First-principles data

Within ωB97M-V/SMD//B3LYP-D4, the first TS of the aqueous In(OH)2(H2O)-PH2 + HF reaction (In-P bond breaking, cluster model of InP) (2 further explicit waters, etchant at 1 mol/L, a path on which the metal first binds the new group; at this point: H transfer) is found to have a WBI(In–P_leaving) of 0.69, an IAO partial charge of the central In of 1.45 e and an IAO charge on the leaving P of 0.01 e.